Computed values

Formula & Symmetry & System & Method & Remark & Result \\
\hline
alpha-quartz SiO2 & P3221 & vacancy of O, in its lowest form at each charge & DFT (r2SCAN) & not checked against measurements & transition level above valence band (+2/0) 1.63 eV; pressure coefficient of the transition level's height above the valence band (+2/0) -16 meV/GPa; pressure coefficient of the transition level's depth below the conduction band (+2/0) 109 meV/GPa \\
a-InGaZnO (In:Ga:Zn = 1:3:2) & - & O atom (neighbours Ga at 1.86 Å (which has 4 O), Ga at 1.92 Å (5 O), In at 2.13 Å (5 O)), defect-free, quenched sample 7 & r²SCAN ΔSCF & not checked against measurements; a learned potential made the glass & core-level O 1s binding-energy shift (relative to its element's mean in the defect-free film) 0.10 eV \\
SiO2 on the polar faces of 4H-SiC (model 4) & - & C atom (bonded to 1 N at 1.52 Å and 3 Si at 1.96 to 1.98 Å; bonded to the added N; 1.3 Å into the 4H-SiC from the interface at the Si face (0001) of 4H-SiC) at a C dangling bond (backed by three C, a C on a Si site of the top layer) with N in place of the C (charge +1; spin moment 1 μB; 1.1 Å into the 4H-SiC from the interface at the Si face (0001) of 4H-SiC) in a stack & HSE06 ΔSCF & atoms' shifts narrowly missed their lab check; one small model of the interface; the mean of any spin-split line & core-level C 1s binding-energy shift (relative to the same atom without the defect) 1.61 eV \\
adsorbate-free Ge(100)-p(2×2), buckled dimers & - & etch step CHF3(g) → CHF2 (on 1 Ge) + F (on 1 Ge) (CHF3 breaking its C-F bond), 1.28 nm² cell & r²SCAN+rVV10 & - & zero-point correction to the activation barrier (from the adsorbed state) -0.06 eV; zero-point correction to the transition-state energy (relative to the separated reactants) -0.05 eV; zero-point correction to the adsorption energy before reaction 0.01 eV; zero-point correction to the reaction energy (from the separated reactants to the product) -0.03 eV \\
aqueous-phase [Sb(C4H3O6)(OH)]− & - & distorted trigonal pyramidal, singlet, ligand bound by 1 alcohol O and 1 carboxyl O, protonated at alcohol O; ligand, in any protonation state: L-tartrate & ωB97M-V/SMD//B3LYP-D4 with no outer waters & - & intrinsic atomic orbital charge on Sb 1.69 e; intrinsic atomic orbital charge on the L-tartrate ligand -2.13 e; intrinsic atomic orbital charge on the hydroxide ligand -0.55 e; intrinsic atomic orbital charge on the most positive H 0.393 e \\
WRh3 & P63/mmc & averaged over orientations, single crystal with fully diffuse surfaces & r²SCAN + a Boltzmann size-effect model & not checked against measurements; its bulk resistivity comes from a calculation that missed its lab check & square-wire resistivity at 295 K (5 nm wide) 44.9 μΩ cm; square-wire resistivity at 295 K (10 nm wide) 33.3 μΩ cm; square-wire resistivity at 295 K (20 nm wide) 27.3 μΩ cm; square-wire resistivity at 295 K (50 nm wide) 23.7 μΩ cm \\
aqueous conversion of [MoCl(OH)4(H2O)]⁻ (octahedral, triplet) to [MoCl(OH)4]⁻ (trigonal bipyramidal, triplet) & - & balanced by liquid water & ωB97M-V/SMD//B3LYP-D4 with 12 explicit outer waters and a learned potential's vibrations & not checked against measurements; unsure by about 10 kJ/mol & standard Gibbs energy change at 25 °C 17.0 kJ/mol \\
low-density amorphous structure of InGaZnO4 at 5.53 grams per cubic centimetre & - & Ga atom (neighbours O at 1.83, 1.85, 1.89 and 1.90 Å; nearest metal Ga at 2.66 Å; 2.74 Å from the defect) at an O vacancy (charge +2; the missing O was bonded to 1 In, 2 Ga and 1 Zn; nearest metals In at 2.4 Å, Ga at 2.5 Å, Zn at 2.5 Å, Ga at 2.7 Å and Ga at 3.3 Å) & DFT (r2SCAN) & not checked against measurements; a learned potential made the glass; without the cell's charged background, about 0.2 eV higher per unit of positive charge; with the core hole its sign may differ & initial-state Ga 1s binding-energy shift (relative to its element's mean in the defect-free film) 0.41 eV; initial-state Ga 1s binding-energy shift (relative to the same atom without the defect) 0.52 eV \\
hydroxylated monoclinic ZrO2(-111), with 4.5 bridging OH per nm² & - & reaction [C4H9S]* + HfCl4 → Cl* + [C4H9S]HfCl3 at a full inhibitor layer of butanethiol (bound by BuSH + OH* → C4H9S* + H2O; 3.0 per nm²), less one molecule per cell,, 1.33 nm² cell & optB88-vdW//r²SCAN+rVV10 & not checked against measurements & reaction energy (from the separated reactants to the separated products) 0.66 eV \\
polar orthorhombic (Pca2_1) ZrO2, Ge on 3.12% of cation sites, uncompensated O vacancies on 3.12% of O sites & - & stress-free, one quasi-random Zr31GeO62 cell, uniform polarization reversal with the polar and spacer layers swapping roles & DFT-LDA & not checked against measurements & switching barrier 28.2 meV per formula unit; energy of the reversed state relative to the start, with the dopants left in place -0.2 meV per formula unit; spontaneous polarization (half the charge switched along c) 52.4 μC/cm² \\
regular arsenic-arsenic bond near the interface of Al2O3 with the arsenic-terminated (001) face of In0.5Ga0.5As & - & 1.2 Å into the In0.5Ga0.5As from interface 1, the upper As-terminated (001) face of In0.5Ga0.5As against Al2O3, total charge +1, reaction: among the atoms of As-H-As, a step that breaks As-As and As-H and forms As-As, O-H and Al-O & DFT (r2SCAN) & one path at one site in one model; a more direct path may be much lower; more than one step, with one saddle converged; the products have a lower arrangement; not checked against measurements & reverse barrier 0.25 eV \\
rock salt MgO & - & P_O, charge +2, spin 1/2, about C2 symmetry, nucleus: O with 6 Mg at 2.09 to 2.18 Å, 2.84 Å from the atom with the most spin, mean of 2 alike & r²SCAN on HSE06 geometries & this charge is never the stable one; in a test radical the isotropic part was over 25% off the all-electron value & isotropic ¹⁷O hyperfine coupling a -12.4 MHz; axial ¹⁷O hyperfine coupling b (A∥ = a + 2b) -6.72 MHz \\